DFT results

amorphous phase of In-Ga-Zn-O with 5:1:3 cation stoichiometry, Zn atom (bonded to 4 O; 3.01 Å from the defect) at an O vacancy holding one H (charge +1; as H on metal; the missing O was bonded to 3 In and 1 Zn; nearest metals Zn at 1.9 Å, In at 2.1 Å, In at 2.2 Å, In at 2.8 Å and Zn at 3.0 Å)
functional: DFT (r2SCAN)
remark: not checked against measurements; a learned potential made the glass; without the cell's charged background, about 0.2 eV higher per unit of positive charge; with the core hole its sign may differ
initial-state chemical shift of the Zn 1s binding energy from its mean in the defect-free film: 0.21 eV
defect-induced initial-state shift in the Zn 1s binding energy of the same atom: 0.01 eV

amorphous In-Zn oxide (In:Zn = 1:5), Zn atom (bonded to 5 O; 3.55 Å from the defect) at interstitial H (charge -1; as a hydroxyl; nearest metals Zn at 2.4 Å, Zn at 2.4 Å, In at 2.6 Å, Zn at 2.7 Å and In at 2.9 Å)
functional: DFT (r2SCAN)
remark: not checked against measurements; a learned potential made the glass; it may ionize in a larger cell; metals trap two of the electrons, and in HSE06 such forms are almost never as stable as charge +1; without the cell's charged background, about 0.2 eV higher per unit of positive charge; with the core hole its sign may differ
initial-state chemical shift of the Zn 1s binding energy from its mean in the defect-free film: -0.03 eV
defect-induced initial-state shift in the Zn 1s binding energy of the same atom: 0.04 eV

a-Ga-Zn-O (cation ratio Ga:Zn = 1:5), Zn atom (bonded to 4 O; 2.52 Å from the defect) at an O vacancy holding one H (charge +1; as H on metal; the missing O was bonded to 1 Ga and 3 Zn; nearest metals Ga at 1.8 Å, Zn at 2.0 Å, Zn at 2.5 Å, Zn at 2.7 Å and Ga at 3.2 Å)
functional: DFT (r2SCAN)
remark: not checked against measurements; a learned potential made the glass; without the cell's charged background, about 0.2 eV higher per unit of positive charge; with the core hole its sign may differ
initial-state chemical shift of the Zn 1s binding energy from its mean in the defect-free film: 0.56 eV
defect-induced initial-state shift in the Zn 1s binding energy of the same atom: 0.30 eV

amorphous Ga-Zn oxide (Ga:Zn = 5:1), Zn atom (bonded to 5 O; to 4 O without the defect; 2.50 Å from the defect) at interstitial H (charge -1; as a hydroxyl; nearest metals Ga at 2.2 Å, Zn at 2.5 Å, Ga at 2.5 Å, Ga at 2.7 Å and Ga at 3.1 Å)
functional: DFT (r2SCAN)
remark: not checked against measurements; a learned potential made the glass; metals trap two of the electrons; includes a lasting rearrangement of the glass; without the cell's charged background, about 0.2 eV higher per unit of positive charge; with the core hole its sign may differ
initial-state chemical shift of the Zn 1s binding energy from its mean in the defect-free film: -0.01 eV
defect-induced initial-state shift in the Zn 1s binding energy of the same atom: -0.16 eV

a-Ga-Zn-O (cation ratio Ga:Zn = 1:2), Zn atom (bonded to 3 O and 1 H; to 4 O without the defect; 1.67 Å from the defect) at interstitial H (charge -1; as H on metal; nearest metals Zn at 1.6 Å, Zn at 1.7 Å, Ga at 2.7 Å, Zn at 3.0 Å and Ga at 3.5 Å)
functional: DFT (r2SCAN)
remark: not checked against measurements; a learned potential made the glass; usually not the lowest form at this charge; includes a lasting rearrangement of the glass; without the cell's charged background, about 0.2 eV higher per unit of positive charge; with the core hole its sign may differ
initial-state chemical shift of the Zn 1s binding energy from its mean in the defect-free film: 0.73 eV
defect-induced initial-state shift in the Zn 1s binding energy of the same atom: 0.02 eV

InGaZnO<sub>4</sub> (amorphous), Zn atom (bonded to 4 O; 2.97 Å from the defect) at an O vacancy with one H 2.2 Å away (charge -1; as H on metal; the missing O was bonded to 1 Ga and 2 Zn; the metals nearest to the vacant site are Zn at 1.6 Å, Ga at 1.7 Å, Zn at 1.7 Å, Zn at 2.7 Å and Zn at 3.3 Å)
functional: DFT (r2SCAN)
remark: not checked against measurements; a learned potential made the glass; it may ionize in a larger cell; metals trap two of the electrons, and in HSE06 such forms are almost never as stable as charge +1; without the cell's charged background, about 0.2 eV higher per unit of positive charge; with the core hole its sign may differ
initial-state chemical shift of the Zn 1s binding energy from its mean in the defect-free film: -0.26 eV
defect-induced initial-state shift in the Zn 1s binding energy of the same atom: -0.27 eV

amorphous In-Zn oxide (In:Zn = 2:1), Zn atom (bonded to 4 O; to 5 O without the defect; 3.70 Å from the defect) at an O vacancy (charge 0; the missing O was bonded to 4 In; nearest metals In at 1.4 Å, In at 2.0 Å, In at 2.4 Å, In at 2.8 Å and Zn at 3.7 Å)
functional: DFT (r2SCAN)
remark: not checked against measurements; a learned potential made the glass; with the core hole its sign may differ
initial-state chemical shift of the Zn 1s binding energy from its mean in the defect-free film: 0.17 eV
defect-induced initial-state shift in the Zn 1s binding energy of the same atom: 0.17 eV

a-In-Zn-O (cation ratio In:Zn = 1:2), Zn atom (bonded to 5 O; to 4 O without the defect; 2.80 Å from the defect) at an O vacancy (charge +2; the missing O was bonded to 2 In and 2 Zn; nearest metals In at 2.4 Å, In at 2.4 Å, Zn at 2.5 Å, Zn at 2.5 Å and Zn at 2.8 Å)
functional: DFT (r2SCAN)
remark: not checked against measurements; a learned potential made the glass; includes a lasting rearrangement of the glass; without the cell's charged background, about 0.2 eV higher per unit of positive charge; with the core hole its sign may differ
initial-state chemical shift of the Zn 1s binding energy from its mean in the defect-free film: 0.11 eV
defect-induced initial-state shift in the Zn 1s binding energy of the same atom: -0.10 eV

amorphous phase of In-Ga-Zn-O with 1:1:2 cation stoichiometry, Zn atom (bonded to 4 O; 3.43 Å from the defect) at an O vacancy with one H 2.1 Å away (charge -1; as H on metal; the missing O was bonded to 2 Ga and 1 Zn; the metals nearest to the vacant site are Ga at 1.4 Å, Ga at 1.4 Å, Zn at 2.1 Å, In at 3.1 Å and Zn at 3.1 Å)
functional: DFT (r2SCAN)
remark: not checked against measurements; a learned potential made the glass; metals trap two of the electrons, and in HSE06 such forms are almost never as stable as charge +1; without the cell's charged background, about 0.2 eV higher per unit of positive charge; with the core hole its sign may differ
initial-state chemical shift of the Zn 1s binding energy from its mean in the defect-free film: -0.18 eV
defect-induced initial-state shift in the Zn 1s binding energy of the same atom: -0.17 eV

amorphous In-Ga-Zn oxide (In:Ga:Zn = 2:1:3), Zn atom (with a share of the trapped electrons; neighbours O at 1.92, 2.02 and 2.05 Å; nearest metal In at 2.55 Å; 6.4 Å from the defect) at an O vacancy holding one H (charge -1; as H on metal; the missing O was bonded to 3 In and 1 Zn; nearest metals In at 2.0 Å, Zn at 2.4 Å, In at 2.4 Å, In at 2.5 Å and Zn at 2.9 Å)
functional: DFT (r2SCAN)
remark: not checked against measurements; a learned potential made the glass; metals trap two of the electrons, and in HSE06 such forms are almost never as stable as charge +1; includes a lasting rearrangement of the glass; without the cell's charged background, about 0.2 eV higher per unit of positive charge; with the core hole its sign may differ
initial-state chemical shift of the Zn 1s binding energy from its mean in the defect-free film: 0.93 eV
defect-induced initial-state shift in the Zn 1s binding energy of the same atom: 0.61 eV

amorphous Ga-Zn oxide (Ga:Zn = 1:1), Zn atom (bonded to 4 O; 3.84 Å from the defect) at an O vacancy (charge 0; the missing O was bonded to 3 Ga; nearest metals Ga at 1.5 Å, Ga at 1.9 Å, Ga at 2.1 Å, Zn at 3.2 Å and Zn at 3.6 Å)
functional: DFT (r2SCAN)
remark: not checked against measurements; a learned potential made the glass; includes a lasting rearrangement of the glass; with the core hole its sign may differ
initial-state chemical shift of the Zn 1s binding energy from its mean in the defect-free film: -0.16 eV
defect-induced initial-state shift in the Zn 1s binding energy of the same atom: -0.05 eV

amorphous phase of In-Ga-Zn-O with 3:1:1 cation stoichiometry, Zn atom (bonded to 4 O and 1 H; to 5 O without the defect; 1.79 Å from the defect) at an O vacancy holding one H (charge +1; as H on metal; the missing O was bonded to 2 In and 2 Zn; nearest metals Zn at 1.7 Å, Zn at 1.8 Å, In at 2.5 Å, In at 2.7 Å and Zn at 3.6 Å)
functional: DFT (r2SCAN)
remark: not checked against measurements; a learned potential made the glass; without the cell's charged background, about 0.2 eV higher per unit of positive charge; with the core hole its sign may differ
initial-state chemical shift of the Zn 1s binding energy from its mean in the defect-free film: 0.72 eV
defect-induced initial-state shift in the Zn 1s binding energy of the same atom: 0.77 eV

a-In-Zn-O (cation ratio In:Zn = 1:1), Zn atom (bonded to 4 O; 3.27 Å from the defect) at an O vacancy holding one H (charge +1; as H on metal; the missing O was bonded to 3 In; nearest metals In at 1.9 Å, In at 2.3 Å, In at 2.6 Å, Zn at 3.3 Å and Zn at 3.3 Å)
functional: DFT (r2SCAN)
remark: not checked against measurements; a learned potential made the glass; includes a lasting rearrangement of the glass; without the cell's charged background, about 0.2 eV higher per unit of positive charge; with the core hole its sign may differ
initial-state chemical shift of the Zn 1s binding energy from its mean in the defect-free film: -0.01 eV
defect-induced initial-state shift in the Zn 1s binding energy of the same atom: -0.07 eV

amorphous phase of In-Ga-Zn-O with 1:1:4 cation stoichiometry, Zn atom (bonded to 5 O; 2.66 Å from the defect) at interstitial H (charge +1; as a hydroxyl; nearest metals Zn at 2.4 Å, Zn at 2.5 Å, Zn at 2.5 Å, Zn at 2.7 Å and In at 3.2 Å)
functional: DFT (r2SCAN)
remark: not checked against measurements; a learned potential made the glass; without the cell's charged background, about 0.2 eV higher per unit of positive charge; with the core hole its sign may differ
initial-state chemical shift of the Zn 1s binding energy from its mean in the defect-free film: 0.39 eV
defect-induced initial-state shift in the Zn 1s binding energy of the same atom: 0.23 eV

amorphous phase of In-Ga-Zn-O with 1:4:1 cation stoichiometry, Zn atom (bonded to 4 O; 3.65 Å from the defect) at an O vacancy holding two H (charge +2; as one H on metal and a hydroxyl; the missing O was bonded to 1 In, 1 Ga and 1 Zn; nearest metals Ga at 2.1 Å, Zn at 2.2 Å, In at 2.7 Å, Ga at 2.8 Å and Zn at 3.1 Å)
functional: DFT (r2SCAN)
remark: not checked against measurements; a learned potential made the glass; without the cell's charged background, about 0.2 eV higher per unit of positive charge; with the core hole its sign may differ
initial-state chemical shift of the Zn 1s binding energy from its mean in the defect-free film: 0.08 eV
defect-induced initial-state shift in the Zn 1s binding energy of the same atom: 0.14 eV

amorphous In-Ga-Zn oxide (In:Ga:Zn = 1:3:2), Zn atom (bonded to 5 O; to 4 O without the defect; 2.52 Å from the defect) at interstitial H (charge -1; as a hydroxyl; nearest metals Ga at 2.3 Å, Zn at 2.5 Å, Zn at 3.0 Å, In at 3.2 Å and Zn at 3.4 Å)
functional: DFT (r2SCAN)
remark: not checked against measurements; a learned potential made the glass; metals trap two of the electrons, and in HSE06 such forms are almost never as stable as charge +1; without the cell's charged background, about 0.2 eV higher per unit of positive charge; with the core hole its sign may differ
initial-state chemical shift of the Zn 1s binding energy from its mean in the defect-free film: 0.49 eV
defect-induced initial-state shift in the Zn 1s binding energy of the same atom: 0.18 eV